Calculated properties

According to HSE06 ΔSCF on r²SCAN+rVV10 geometries, a surface Zr atom (bonded to 8 O; 1.9 Å below the adsorbate-free surface's top heavy atom) beside intact adsorbed Si(nPr)(OMe)3 on hydroxylated (-111) surface of monoclinic ZrO$_{2}$ with 4.5 bridging OH groups per nm² (adsorbate coverage of 0.75 per nm²) (remark: its lab check passed, but had no case like this; a bond of the surface opens; less sure for a transition metal in a compound) has a binding energy offset of the zirconium 3d5/2 photoemission peak from the substrate's own peak of 0.20 eV.